Simulation summary

crystal; system; method; remark; result
clean Si(001)-2×1, strained by +1.5% in its plane; reaction BH3(g) → BH2* + H* (dissociative adsorption) at the two atoms of one dimer (bare Si and bare Si), 2.44 nm² cell; rev-vdW-DF2//r2SCAN+rVV10; r2SCAN+rVV10 missed its lab check on barriers; "surface reaction barrier from the adsorbed reactant, E_act 0.06 eV; transition state energy with respect to the isolated reactants -1.93 eV; Ea,rev 0.03 eV"
hydrogen-passivated (2×1) reconstruction of the silicon (001) surface, outside the reaction site; "reaction SiH3CH3(g) → SiH3* + CH3* (dissociative adsorption; SiH3 goes to the Ge atom and CH3 to the Si atom) at the two atoms of one dimer (bare Si and bare Ge), 2.36 nm² surface cell"; r2SCAN+rVV10; this method missed its lab check on barriers; "surface reaction barrier from the adsorbed reactant, E_act 1.37 eV; transition state energy with respect to the isolated reactants 0.82 eV; Ea,rev 3.00 eV; overall activation energy, largest rise from any state to a later one 1.37 eV"
α-cristobalite SiO2(101) with 4.9 single Si-OH groups per nm²; "reaction O-SiH(NMe2)2* + H2O → O-SiH(NMe2)(OH)* + HNMe2 (co-reactant's ligand exchange; following O-H* + SiH(NMe2)3 → O-SiH(NMe2)2* + HNMe2; the grafted Si is bonded to one O of the surface), 1.63 nm² surface cell"; r2SCAN+rVV10; "this method missed its lab check on barriers; a higher saddle may lie on the way"; "surface reaction barrier from the adsorbed reactant, E_act 0.84 eV; transition state energy with respect to the isolated reactants 0.04 eV"
OH-terminated amorphous Al2O3 (7.2 OH nm⁻²); "reaction [C6H5N]H* + Mo(NtBu)2(NMe2)2 → [C6H5N]Mo(NtBu)2(NMe2)* + HNMe2 (Mo(NtBu)2(NMe2)2 = bis(tert-butylimido)bis(dimethylamido)molybdenum) at a full inhibitor layer of aniline (bound by aniline + OH* → C6H6N* + H2O; 4.5 per nm²), less one molecule per cell,, 1.11 nm² supercell"; r2SCAN+rVV10; "not checked against measurements; crowded by its periodic images; one patch of a glass that a learned potential made; the slab has a lower form"; ETS − EIS, with the adsorbed state as initial state (IS) 2.64 eV
OH-terminated amorphous HfO2 (6.7 OH nm⁻²); reaction OH* + benzotriazole → C6H4N3* + H2O, 1.19 nm² supercell; r2SCAN+rVV10; "this method missed its lab check on barriers; a lower path may exist; one patch of a glass that a learned potential made; other bonds change too"; "ETS − EIS, with the adsorbed state as initial state (IS) 0.42 eV; TS energy relative to separated reactants -1.19 eV"
β-Si3N4(0001) slab with 6.0 NH2 and 6.0 NH surface sites per nm²; reaction N-H* + SiH2(NEt2)2 → N-SiH(NEt2)2* + H2 (first ligand exchange), 1.50 nm² supercell; HSE06-D3(BJ)//r2SCAN+rVV10 with a ωB97M-V cluster correction; r2SCAN+rVV10 missed its lab check on barriers; "E(TS) − E(adsorbed reactants) 1.52 eV; ETS relative to the separated reactants 0.77 eV; ΔE‡_rev (adsorbed products → TS) 1.90 eV; overall ΔE‡ including the desorption step (greatest rise from any state to any that follows it) 1.52 eV"